Simulation summary

Ti₂Si₃Nb₂C₇ (Cm, monoclinic) by DFT-PBEsol => density of states within about 0.4 eV of the Fermi level 0.301 states/eV per atom
Ga₃Co₄Fe (P4/mmm, tetragonal) by MS-B86bl => density of states within about 0.4 eV of the Fermi level 0.382 states/eV per atom, largest spin moment on one atom 2.930 μB
Pd₆Ca₈Sr (R3̄, rhombohedral), point defect Srᵢ×, 30-atom cell by DFT (r2SCAN) => density of states within about 0.4 eV of the Fermi level 0.428 states/eV per atom
Au₂Pd₃Cr (P2/m, monoclinic), point defect Co_Pd (next to 6 Au, 2 Cr and 4 Pd), 1 in 12 by vdW-DF2 => density of states within about 0.4 eV of the Fermi level 0.858 states/eV per atom, spin polarisation near the Fermi level -9.72 %, net spin moment of the cell 1.877 μB, largest spin moment on one atom 3.172 μB